Computed values

With HSE, we obtain for Cs1 Cu2 F6 Rb1 (I422, #97) (at 6 GPa) an atomic volume of 14 A^3/atom.
Calculations on Co1 Li3 Ni12 (P4/mmm, #123) with r²SCAN yield a single-crystal elastic constant C13 of 135.9 GPa, a single-crystal elastic constant C33 of 207.3 GPa, a single-crystal elastic constant C44 of 114.8 GPa, a largest on-site spin moment of 2.095 μB, a Poisson's ratio (Hill) of 0.300 and a longitudinal sound velocity vl (polycrystalline) of 5.806 km s⁻¹.
With rev-vdW-DF2, we obtain for cesium cyanide (Cc, #9) (at 0.5 GPa) an atomic volume of 30 A^3/atom.
With revTPSS, we obtain for Mo1 Si1 (P213, #198) an atomic volume of 14 A^3/atom.
With PBEsol+SOC, we obtain for Ca2 Mn1 O6 Sb1 (C2/m, #12) (remark: not the ground state) a total magnetic moment per atom of 0.4 Bohr magnetons per atom.
With r²SCAN, we obtain for Ni3 Sn4 (C2/m, #12) (-3.6% [100] uniaxial strain) a longest center-to-vertex distance in the Sn coordination polyhedron of 2.903 Å and an average lateral strain of 1.030 %.
With r²SCAN, we obtain for MgNi8 (I4/mmm) (spins ferromagnetic) a DOS near EF (about ±0.4 eV) of 1.086 states/eV per atom, a degree of spin polarisation around EF of -68.78 % and a largest on-site spin moment of 0.617 μB.
Calculations on S1 Se5 Si5 (Cm, #8) (cell parameters taken from Ge5Se5S) with HSE yield a calculated band gap of 0.0 eV.
Calculations on Ca2 Ir1 O4 (P4/mmm, #123) with GGA-PBEsol yield a calculated band gap of 0.0 eV.
Calculations on Ge1 Na2 Te4 Zn1 (I-4, #82) with r²SCAN yield an atomic volume of 34 A^3/atom.
Calculations on V2InN (R3m) with GGA-PBEsol yield a DOS near EF (about ±0.2 eV) of 0.748 states/eV per atom and an average vF of 2.923 10⁵ m/s.
With r²SCAN, we obtain for Cd1 Pb2 Sn1 Te4 (R3m, #160) (-0.5% [0001] uniaxial strain) a calculated direct band gap of 0.843 eV.
With r²SCAN, we obtain for Be1 Cu2 Se4 Sn1 (Ama2, #40) a DOS near EF (about ±0.4 eV) of 0.307 states/eV per atom and a relative energy vs. I-4 ordering of 79.05 meV/atom.
Calculations on Ni1 O4 V1 (C2/m, #12) (+3% [010] uniaxial strain) with r²SCAN yield a calculated band gap of 0.0 eV.
Calculations on Al2 Au1 Pd1 (P-3m1, #164) with LAK yield a DOS near EF (about ±0.2 eV) of 0.393 states/eV per atom and an average vF of 9.171 10⁵ m/s.
Calculations on an atomically thin sheet of C3NH5Cl with HSEsol (remark: without LO-TO splitting) yield a top zone-centre optical mode of 3205 cm-1.